When a Ga atom occupying a Zr lattice site neighboring a N atom occupying an O lattice site in monoclinic zirconia (charge +1, spin 1/2, on the O site with 3 Zr at a mean 2.09 Å, about C1 symmetry, nucleus: O with 3 Zr at 2.11 to 2.22 Å, 2.73 Å from the atom with the most spin) is calculated with HSE06 (remark: this charge is never the stable one), the isotropic hyperfine parameter a for ¹⁷O is -5.49 MHz, the ¹⁷O anisotropic HFCC A_aniso (A∥ = A_iso + 2A_aniso) is -3.73 MHz, the ¹⁷O quadrupole coupling constant is -0.47 MHz, the EFG asymmetry parameter η is 0.71, the net spin within the atom's Voronoi cell is 0.020 electrons and the s-orbital spin population in the atom's PAW sphere is 0.001 electrons.

We ran r²SCAN on HSE06 geometries on Pt on Ti's site in tetragonal SrTiO3 [I4/mcm] (charge -1, spin 1/2, about C1 symmetry, nucleus: O with 1 Ti at 1.88 Å, 1 Pt at 2.01 Å and 3 Sr at 2.63 to 2.90 Å, 2.01 Å from the atom with the most spin, mean of 2 alike) (remark: some of the distortion may be the host's own; in a test radical the isotropic part was over 25% off the all-electron value) and found that its isotropic hyperfine parameter a for ¹⁷O is -14.2 MHz and its ¹⁷O anisotropic HFCC A_aniso (A∥ = A_iso + 2A_aniso) is -2.07 MHz.